DFT results

[r2SCAN+U] KFeO2 (potassium ferrite) [Pna21, No. 33]: lowest optical phonon frequency at Γ = 64 cm^-1